First-principles data

At the DFT (PBEsol) level, W substituting for Al in A15 Nb3Al [Pm-3n] (1 in 8) shows a density of electronic states g(E) within roughly 0.4 eV on either side of the Fermi level of 1.129 states/eV per atom. At the HSE06 hybrid DFT level, Mn substituting for Ge in beta-MoGe2 [I4/mmm] (1 in 18) shows a density of electronic states g(E) within roughly 0.4 eV on either side of the Fermi level of 0.213 states/eV per atom, a DOS spin polarization near E_F of 40.56 %, a net spin magnetic moment per cell of 3.509 μB and a maximum spin magnetic moment on a single atom of 4.246 μB. According to r2SCAN meta-GGA, a Li-for-Zn substitution (Li_{Zn}) in W2Ir3Zn [P4/mmm] (1 in 4) has a density of electronic states g(E) within roughly 0.4 eV on either side of the Fermi level of 0.481 states/eV per atom. According to HSE06 hybrid DFT, substitutional I (I_{Se}) in selenium [Pm-3m] (1 in 32) has a density of electronic states g(E) within roughly 0.4 eV on either side of the Fermi level of 0.447 states/eV per atom. According to HSE12s, a neutral Cu-on-Ti antisite (next to 4 Cu and 8 Ti) in Ti3Cu [P4/mmm] (32-atom cell) (remark: doubtful: the average over energy may be far from the value at the Fermi level itself, and can even change the other way) has a density of electronic states g(E) within roughly 0.4 eV on either side of the Fermi level of 0.731 states/eV per atom. At the optB88-vdW level, a neutral Se vacancy (V_{Se}) (site 3 of 3) in Hf2TaS3Se3 [P3m1] (36-atom cell) shows a density of electronic states g(E) within roughly 0.4 eV on either side of the Fermi level of 0.400 states/eV per atom. At the r2SCAN-L level, a neutral Si vacancy (next to 4 Mo, 1 Nb and 5 Si) in NbWMo2Si8 [P4/mmm] (48-atom cell) shows a density of electronic states g(E) within roughly 0.4 eV on either side of the Fermi level of 0.290 states/eV per atom. According to AM05, Ti2WSi2 [P4/mbm] has a density of electronic states g(E) within roughly 0.4 eV on either side of the Fermi level of 0.469 states/eV per atom.